Simulation summary

r²SCAN+rVV10 run on CsRbO [No. 14] finished: E_f = -1.15 eV atom⁻¹
DFT-r2SCAN run on LaTl [No. 123] finished: E_f = -0.54 eV atom⁻¹
DFT-r2SCAN run on Cs2InBi [I41cd] finished: E_f = -0.42 eV atom⁻¹
r²SCAN+rVV10 run on HBr phase III finished: E_f = -0.26 eV atom⁻¹
r²SCAN+U run on CdVF4 [No. 14] finished: E_f = -2.72 eV atom⁻¹
DFT-r2SCAN run on BaAg2 [No. 191] finished: E_f = -0.29 eV atom⁻¹
DFT-r2SCAN run on ScNi4Cd [No. 216] finished: E_f = -0.34 eV atom⁻¹
DFT-r2SCAN run on Bi3(BF4)2F7 [No. 111] finished: E_f = -2.75 eV atom⁻¹
HSEsol run on Ba2Al6Se11 [No. 1] finished: E_f = -1.32 eV atom⁻¹
DFT-PBE run on Ce3Ga [No. 221] finished: E_f = -0.25 eV atom⁻¹
DFT-r2SCAN run on Li5AuAs2 [No. 194] finished: E_f = -0.71 eV atom⁻¹
DFT-r2SCAN run on gamma′-Fe4C [Pm-3m] finished: E_f = 0.17 eV atom⁻¹
DFT-r2SCAN run on TaNi3Ga2 [No. 164] finished: E_f = -0.32 eV atom⁻¹
r²SCAN+U run on CuCoF6 [No. 12] finished: E_f = -1.89 eV atom⁻¹
DFT-r2SCAN run on BaFeH8 [I-4m2], no spin finished: E_f = -0.23 eV atom⁻¹
DFT-r2SCAN run on double perovskite Sr2MgUO6 finished: E_f = -3.31 eV atom⁻¹
r²SCAN+rVV10 run on BiPd2O4 [No. 88] finished: E_f = -0.92 eV atom⁻¹
DFT-HSE06 run on RbTaF6 [Fm-3m] finished: E_f = -3.41 eV atom⁻¹
r²SCAN+rVV10 run on LiRhSe2 [Pnnm] finished: E_f = -0.74 eV atom⁻¹
r²SCAN+rVV10 run on LiIrS2 [Pnma] finished: E_f = -0.85 eV atom⁻¹
DFT-r2SCAN run on GdCo2Ni3 [No. 191] finished: E_f = -0.11 eV atom⁻¹
DFT-PBEsol run on La3Y4Ni3 [No. 186] finished: E_f = -0.24 eV atom⁻¹
r²SCANh run on half-Heusler NaMgP [No. 216] finished: E_f = -0.69 eV atom⁻¹
DFT-PBE run on LiSc2Al3 [No. 166] finished: E_f = -0.37 eV atom⁻¹